compound; symmetry; method; result
RuP8; C2/m, monoclinic; r2SCANh; volume 18 Å³ per atom
Li4AgH3; I4mm, tetragonal; vdW-DF3-opt2; net magnetic moment 0.0 μB per atom
Rb2HfF6; P-3m1; r2SCAN meta-GGA; electronic permittivity by r2SCAN 2.13
Pb3Ti2O7; Pmmn, orthorhombic; r2SCAN+rVV10; net magnetic moment 0.0 μB per atom
Pm3AgSnS7; P63; r2SCAN meta-GGA; static dielectric constant 16
LiSrP; P63/mmc; r2SCAN+rVV10; volume 22 Å³ per atom
ordered W0.5Mo0.5O3; P1, triclinic; derived from perturbation theory for the dielectric response (r2SCAN); "largest principal refractive index 2.49; largest principal Born charge of Mo 9.45 e"
Hf3NiZn3Ga2; P-62m; r2SCAN meta-GGA; "density 10.71 g/cm³; cohesive energy 4.27 eV/atom; states at Fermi level 0.269 per eV per atom"